Calculated properties

BiSc2IrO8 [Cmmm] was studied in r²SCAN, where its absolute local spin moment on Ir including SOC equals 0.74 μB.

Within r2SCAN+U, Ca2NiTeO6 [P21/c] is found to have an absolute local spin moment on Ni including SOC of 1.71 μB.

HfMgSc₂ [R3̄m, no. 166] was studied in r²SCAN, where its absolute local spin moment on Sc including SOC equals 0.21 μB.

Within r2SCAN+rVV10, PaMnBa₂S₅ [Cmc2₁, no. 36] is found to have an absolute local spin moment on Mn including SOC of 4.05 μB and an absolute local spin moment on Pa including SOC of 0.81 μB.

NpBi₂O₆ [Pnnm, no. 58] was studied in r²SCAN, where its absolute local spin moment on Np including SOC equals 0.81 μB and its net spin magnetisation including spin-orbit coupling equals 0.93 μB per formula unit.

Within r2SCAN+U, UPb₂KCl₈ [P2/m, no. 10] is found to have an absolute local spin moment on U including SOC of 2.60 μB and a net spin magnetisation including spin-orbit coupling of 2.89 μB per formula unit.

Co₂SrSbN [Cmcm, no. 63] was studied in r²SCAN, where its absolute local spin moment on Co including SOC equals 1.33 μB.

IrPbBa₂O₆ [C2/m, no. 12] was studied in r²SCAN, where its absolute local spin moment on Ir including SOC equals 1.09 μB and its absolute local spin moment on O including SOC equals 0.16 μB.